{"compound": "tetragonal Co2Ir2TaTiZn2", "space_group": "P-4m2, tetragonal", "method": "r2SCAN", "relative change in magnetic moment per unit volumetric strain, (dM/M)/(dV/V)": 1.75, "B [GPa]": 212}
{"compound": "trigonal Ba3LiO9Re2", "space_group": "P-3m1, trigonal", "method": "r2SCAN", "Vzz at the Li nucleus [×10²¹ V/m²]": -0.04, "Vzz at the Re nucleus [×10²¹ V/m²]": -2.39, "electric field gradient asymmetry η at the rhenium nucleus": 0.24, "magnitude of the Re quadrupole coupling constant [MHz]": 112, "highest Re NQR frequency [MHz]": 33.3}